Calculated properties

r²SCAN predicts that hafnium indium carbide (Hf4InC3) (space group P63/mmc) (remark: metallic, and in good metals electrons carry most of the heat) has a K/μ of 1.32, a longitudinal wave velocity of 5.41 km s⁻¹, a vt of 3.32 km s⁻¹, an average sound velocity of 3.67 km s⁻¹, a TD of 442 K and a minimum lattice thermal conductivity of 1.1 W m⁻¹ K⁻¹. r²SCAN gives ZrPd6Pt intermetallic (space group P4/mmm) (remark: metallic, and in good metals electrons carry most of the heat) a K/μ of 3.01, a longitudinal wave velocity of 4.75 km s⁻¹, a vt of 2.28 km s⁻¹, an average sound velocity of 2.56 km s⁻¹, a TD of 305 K and a minimum lattice thermal conductivity of 0.83 W m⁻¹ K⁻¹. r²SCAN gives Li2Sn5 intermetallic (space group P4/mbm) (remark: metallic, and in good metals electrons carry most of the heat) a K/μ of 2.79, a longitudinal wave velocity of 3.38 km s⁻¹, a vt of 1.66 km s⁻¹, an average sound velocity of 1.87 km s⁻¹, a TD of 194 K and a minimum lattice thermal conductivity of 0.45 W m⁻¹ K⁻¹. r2SCAN+rVV10 gives C10H11NO8Zn (space group P21) a K/μ of 1.92, a longitudinal wave velocity of 5.08 km s⁻¹, a vt of 2.81 km s⁻¹, an average sound velocity of 3.13 km s⁻¹, a TD of 456 K and a minimum lattice thermal conductivity of 1.4 W m⁻¹ K⁻¹. r2SCAN+rVV10 predicts that CaAgBi2 intermetallic (space group P4/nmm) (remark: metallic, and in good metals electrons carry most of the heat) has a K/μ of 2.74, a longitudinal wave velocity of 2.89 km s⁻¹, a vt of 1.43 km s⁻¹, an average sound velocity of 1.61 km s⁻¹, a TD of 160 K and a minimum lattice thermal conductivity of 0.36 W m⁻¹ K⁻¹. r²SCAN gives RuBa2OF6 (space group Cc) a K/μ of 1.97, a longitudinal wave velocity of 4.49 km s⁻¹, a vt of 2.47 km s⁻¹, an average sound velocity of 2.75 km s⁻¹, a TD of 329 K and a minimum lattice thermal conductivity of 0.84 W m⁻¹ K⁻¹. r²SCAN gives YScCu intermetallic (space group Pnma) (remark: metallic, and in good metals electrons carry most of the heat) a K/μ of 3.98, a longitudinal wave velocity of 4.27 km s⁻¹, a vt of 1.85 km s⁻¹, an average sound velocity of 2.09 km s⁻¹, a TD of 221 K and a minimum lattice thermal conductivity of 0.56 W m⁻¹ K⁻¹. r²SCAN predicts that U2Fe3Si5 (space group Ibam) (remark: metallic, and in good metals electrons carry most of the heat) has a K/μ of 1.38, a longitudinal wave velocity of 5.39 km s⁻¹, a vt of 3.27 km s⁻¹, an average sound velocity of 3.62 km s⁻¹, a TD of 437 K and a minimum lattice thermal conductivity of 1.1 W m⁻¹ K⁻¹. r²SCAN gives ZrRhPtIn (space group I-4m2) (remark: metallic, and in good metals electrons carry most of the heat) a K/μ of 2.78, a longitudinal wave velocity of 4.72 km s⁻¹, a vt of 2.32 km s⁻¹, an average sound velocity of 2.61 km s⁻¹, a TD of 301 K and a minimum lattice thermal conductivity of 0.78 W m⁻¹ K⁻¹. r²SCAN predicts that gadolinium bismuth oxide (Gd9Bi5O5) (space group P4/n) (remark: metallic, and in good metals electrons carry most of the heat) has a K/μ of 1.98, a longitudinal wave velocity of 3.70 km s⁻¹, a vt of 2.03 km s⁻¹, an average sound velocity of 2.26 km s⁻¹, a TD of 233 K and a minimum lattice thermal conductivity of 0.52 W m⁻¹ K⁻¹. r²SCAN predicts that LaBi2O6 (space group P-31m) (remark: metallic, and in good metals electrons carry most of the heat) has a K/μ of 2.60, a longitudinal wave velocity of 4.70 km s⁻¹, a vt of 2.37 km s⁻¹, an average sound velocity of 2.66 km s⁻¹, a TD of 314 K and a minimum lattice thermal conductivity of 0.83 W m⁻¹ K⁻¹. r²SCAN predicts that Y8P3NSe3 (space group R-3m) (remark: metallic, and in good metals electrons carry most of the heat) has a K/μ of 1.52, a longitudinal wave velocity of 5.60 km s⁻¹, a vt of 3.31 km s⁻¹, an average sound velocity of 3.67 km s⁻¹, a TD of 380 K and a minimum lattice thermal conductivity of 0.82 W m⁻¹ K⁻¹. r²SCAN predicts that hafnium nickel telluride (Hf6NiTe2) (space group P-62m) (remark: metallic, and in good metals electrons carry most of the heat) has a K/μ of 1.88, a longitudinal wave velocity of 4.24 km s⁻¹, a vt of 2.36 km s⁻¹, an average sound velocity of 2.63 km s⁻¹, a TD of 287 K and a minimum lattice thermal conductivity of 0.67 W m⁻¹ K⁻¹. r²SCAN predicts that calcium lanthanum cobalt phosphide (CaLaCo4P4) (space group P4/mmm) (remark: metallic, and in good metals electrons carry most of the heat) has a K/μ of 1.47, a longitudinal wave velocity of 5.81 km s⁻¹, a vt of 3.47 km s⁻¹, an average sound velocity of 3.84 km s⁻¹, a TD of 464 K and a minimum lattice thermal conductivity of 1.2 W m⁻¹ K⁻¹. r²SCAN gives magnesium silver germanide (Mg2AgGe2) (space group P4/mbm) (remark: metallic, and in good metals electrons carry most of the heat) a K/μ of 3.01, a longitudinal wave velocity of 4.31 km s⁻¹, a vt of 2.07 km s⁻¹, an average sound velocity of 2.32 km s⁻¹, a TD of 259 K and a minimum lattice thermal conductivity of 0.66 W m⁻¹ K⁻¹. r²SCAN predicts that Ca2PdSi3 (space group P6/mmm) (remark: metallic, and in good metals electrons carry most of the heat) has a K/μ of 1.50, a longitudinal wave velocity of 6.29 km s⁻¹, a vt of 3.74 km s⁻¹, an average sound velocity of 4.14 km s⁻¹, a TD of 450 K and a minimum lattice thermal conductivity of 1.0 W m⁻¹ K⁻¹. r²SCAN predicts that Mn2PdPt intermetallic (space group I4/mmm) (remark: metallic, and in good metals electrons carry most of the heat) has a K/μ of 1.95, a longitudinal wave velocity of 4.85 km s⁻¹, a vt of 2.68 km s⁻¹, an average sound velocity of 2.98 km s⁻¹, a TD of 362 K and a minimum lattice thermal conductivity of 0.95 W m⁻¹ K⁻¹. r²SCAN predicts that Sc4Ni3Ga intermetallic (space group R-3m) (remark: metallic, and in good metals electrons carry most of the heat) has a K/μ of 2.20, a longitudinal wave velocity of 5.68 km s⁻¹, a vt of 3.03 km s⁻¹, an average sound velocity of 3.38 km s⁻¹, a TD of 396 K and a minimum lattice thermal conductivity of 1.0 W m⁻¹ K⁻¹. r²SCAN gives CaLaNi4Sn2 intermetallic (space group P-6m2) (remark: metallic, and in good metals electrons carry most of the heat) a K/μ of 2.16, a longitudinal wave velocity of 4.18 km s⁻¹, a vt of 2.24 km s⁻¹, an average sound velocity of 2.50 km s⁻¹, a TD of 275 K and a minimum lattice thermal conductivity of 0.66 W m⁻¹ K⁻¹. r²SCAN gives MnRu2As (space group Fm-3m) (remark: metallic, and in good metals electrons carry most of the heat) a K/μ of 2.38, a longitudinal wave velocity of 5.85 km s⁻¹, a vt of 3.04 km s⁻¹, an average sound velocity of 3.40 km s⁻¹, a TD of 425 K and a minimum lattice thermal conductivity of 1.2 W m⁻¹ K⁻¹. r²SCAN gives Ba2Pd6ZnIn intermetallic (space group R-3) (remark: metallic, and in good metals electrons carry most of the heat) a K/μ of 4.46, a longitudinal wave velocity of 3.52 km s⁻¹, a vt of 1.46 km s⁻¹, an average sound velocity of 1.66 km s⁻¹, a TD of 175 K and a minimum lattice thermal conductivity of 0.45 W m⁻¹ K⁻¹. r²SCAN gives calcium iridium fluoride (CaIrF6) (space group R-3) a K/μ of 1.19, a longitudinal wave velocity of 2.54 km s⁻¹, a vt of 1.60 km s⁻¹, an average sound velocity of 1.76 km s⁻¹, a TD of 213 K and a minimum lattice thermal conductivity of 0.53 W m⁻¹ K⁻¹. r²SCAN predicts that Rh2SrGeAs (space group I4mm) (remark: metallic, and in good metals electrons carry most of the heat) has a K/μ of 1.71, a longitudinal wave velocity of 4.23 km s⁻¹, a vt of 2.42 km s⁻¹, an average sound velocity of 2.69 km s⁻¹, a TD of 299 K and a minimum lattice thermal conductivity of 0.70 W m⁻¹ K⁻¹. r²SCAN gives Zr4GaC2Bi (space group P-6m2) (remark: metallic, and in good metals electrons carry most of the heat) a K/μ of 1.61, a longitudinal wave velocity of 5.54 km s⁻¹, a vt of 3.23 km s⁻¹, an average sound velocity of 3.58 km s⁻¹, a TD of 408 K and a minimum lattice thermal conductivity of 0.98 W m⁻¹ K⁻¹.